Calculated properties

Compound  Functional  Result
P_Si at the a-Ti0.50Si0.50/Si contact (plane 5, site 1, 4 Si neighbours, sample 14)  r2SCAN (VASP, relaxed, k points: 6)  E_seg relative to the bulk -0.509 eV; electron SBH shift -0.516 eV; volume change on adding the dopant -11.3 Å3
In_Si at the a-Ti0.50Si0.50/Si contact (sample 23, plane 3, site 4, neighbours: 1 Ti, 4 Si)  HSE06+SOC  E_seg relative to the bulk -1.05 eV; electron SBH shift 0.312 eV
S for Ge in plane 1 (site 4, with 2 Ge and 2 Si as neighbours) at a contact of amorphous Ti0.50(Si,Ge)0.50 on Si0.5Ge0.5, sample 11  PET-MAD (a learned potential, unrelaxed)  E_seg relative to the bulk -0.614 eV
wide sample 7 of the contact of amorphous Ti0.50(Si,Ge)0.50 on Si0.5Ge0.5 with Ge replaced by Ga at plane 3, site 5 (2 Ge and 2 Si neighbours)  HSE06 (our DFT code, unrelaxed)  E_seg relative to the bulk -0.334 eV; electron SBH shift 0.299 eV
Sb_Si at the a-Ti0.62(Si,Ge)0.38/Si0.5Ge0.5 contact (sample 2, plane 2, site 3, neighbors: 1 Ti, 2 Ge, 2 Si)  r2SCAN (our DFT code, unrelaxed)  E_seg relative to the bulk -0.732 eV; electron SBH shift -0.276 eV
S_Si at the a-Ti0.50Si0.50/Si contact (sample 11, plane 1, site 3, neighbours: 6 Ti, 2 Si)  HSE06+SOC  E_seg relative to the bulk -2.87 eV; electron SBH shift 0.169 eV
In at film void site 3 (neighbors Ti ×4, Ge ×3, Si ×3) in a-Ti0.50(Si,Ge)0.50/Si0.5Ge0.5 contact stack sample #17  r2SCAN (VASP, relaxed)  E_seg relative to the bulk -1.75 eV; electron SBH shift -0.0196 eV; volume change on adding the dopant 3.73 Å3
a-Ti0.50Si0.50/Si contact sample #13 with Si-site B in the film (site #2, neighbors 4 × Ti, 3 × Si)  PET-MAD (a learned potential, unrelaxed)  E_seg relative to the bulk -0.276 eV
P for Si in the film (site 6, with 4 Ti, 1 Ge and 1 Si as neighbours) at a contact of amorphous Ti0.50(Si,Ge)0.50 on Si0.5Ge0.5, sample 12  r2SCAN (our DFT code, unrelaxed)  E_seg relative to the bulk -1.27 eV; electron SBH shift -0.0498 eV
a-Ti0.50Si0.50/Si contact sample #15 with Si-site Ga in the film (site #13, neighbors 7 × Ti, 1 × Si)  PET-MAD (a learned potential, unrelaxed)  E_seg relative to the bulk 0.00886 eV
substitutional Se on Si site 19, coordinated by 7 Ti, 1 Ge and 1 Si, in the amorphous layer at the Ti0.50(Si,Ge)0.50/Si0.5Ge0.5 interface (wide sample 2)  HSE06+SOC  E_seg relative to the bulk -1.93 eV; electron SBH shift -0.0104 eV
Se for Si in plane 3 (site 4, with 4 Si as neighbours) at a contact of amorphous Ti0.33Si0.67 on Si, sample 2  PET-MAD (a learned potential, unrelaxed)  E_seg relative to the bulk -0.131 eV
As-for-Si substitution in layer 4 of a-Ti0.62(Si,Ge)0.38/Si0.5Ge0.5 interface sample 1 (site 2, NN: 2 Ge + 2 Si)  r2SCAN (VASP, relaxed)  E_seg relative to the bulk -0.565 eV; electron SBH shift -0.711 eV; volume change on adding the dopant 2.76 Å3
Sn_Si at the a-Ti0.50Si0.50/Si contact (plane 3, site 1, 4 Si neighbours, sample 3)  r2SCAN (VASP, relaxed, force limit: 0.02, k points: 4, spin orbit: False)  E_seg relative to the bulk 0.0629 eV; electron SBH shift -0.0331 eV; volume change on adding the dopant 9.99 Å3